DFT results

(100) tetragonal CaCu2As2 surface in P4/nmm, 8.2 Å slab
functional: HSEsol
density of electronic states g(E) within roughly 0.2 eV on either side of the Fermi level: 0.374 states/eV per atom

hexagonal TaIrCo in P6_3/mmc
functional: HISS+SOC
density of electronic states g(E) within roughly 0.2 eV on either side of the Fermi level: 0.391 states/eV per atom

MgIrZn, film with its surfaces parallel to the (110) planes, around 9 angstroms thick, outermost magnesium swapped out for cadmium
functional: WC
density of electronic states g(E) within roughly 0.2 eV on either side of the Fermi level: 0.513 states/eV per atom

(010) orthorhombic Nb2WRuO8 surface in Cmmm, 6.9 Å slab
functional: r2SCAN+rVV10
density of electronic states g(E) within roughly 0.2 eV on either side of the Fermi level: 0.489 states/eV per atom

(100) tetragonal HfNiGe2 surface in P4/nmm, 9.5 Å slab
functional: r²SCAN
density of electronic states g(E) within roughly 0.2 eV on either side of the Fermi level: 0.568 states/eV per atom

(100) orthorhombic Ir3Zn surface in Imm2, 5.4 Å slab
functional: MGGAC
density of electronic states g(E) within roughly 0.2 eV on either side of the Fermi level: 0.987 states/eV per atom

NiAuAgIn2 in P3m1, (11-20) surface, 8.8 Å film
functional: HISS
remark: doubtful
density of electronic states g(E) within roughly 0.2 eV on either side of the Fermi level: 0.363 states/eV per atom

(100) tetragonal BaAu2GaGe surface in P4/nmm, 6.9 Å slab
functional: HSE12s+SOC
density of electronic states g(E) within roughly 0.2 eV on either side of the Fermi level: 0.530 states/eV per atom

AuCuSi in F-43m, (110) surface, 4.0 Å film
functional: GGA-PBEsol
remark: doubtful
density of electronic states g(E) within roughly 0.2 eV on either side of the Fermi level: 0.435 states/eV per atom

(100) tetragonal Ti2Ni surface in I4/mmm, 13.4 Å slab
functional: GGA-PBEsol
density of electronic states g(E) within roughly 0.2 eV on either side of the Fermi level: 1.028 states/eV per atom

Ag8Cu, film with its surfaces parallel to the (001) planes, ~11 Å slab cut parallel to {311} of the cubic parent structure, with Au occupying the outermost Ag sites
functional: GGA-PBEsol
density of electronic states g(E) within roughly 0.2 eV on either side of the Fermi level: 0.278 states/eV per atom

PdSn, film with its surfaces parallel to the (110) planes, film thickness ~10 Å
functional: rev-vdW-DF2
remark: doubtful
density of electronic states g(E) within roughly 0.2 eV on either side of the Fermi level: 0.359 states/eV per atom

monoclinic ordered Ga0.7Al0.3 in C2/m
functional: HSE12s
density of electronic states g(E) within roughly 0.2 eV on either side of the Fermi level: 0.330 states/eV per atom

(100) tetragonal YMnSiN surface in P4/nmm, 3.6 Å slab
functional: vdW-DF2
density of electronic states g(E) within roughly 0.2 eV on either side of the Fermi level: 0.735 states/eV per atom
largest on-site spin moment: 0.000 μ_B

(101) tetragonal Zr3Pd2Al surface in P4/mmm, 11.7 Å slab
functional: GGA-PBEsol
density of electronic states g(E) within roughly 0.2 eV on either side of the Fermi level: 0.861 states/eV per atom

monoclinic lanthanum titanium trioxide (LaTiO3) in C2/m
functional: MGGAC
density of electronic states g(E) within roughly 0.2 eV on either side of the Fermi level: 0.213 states/eV per atom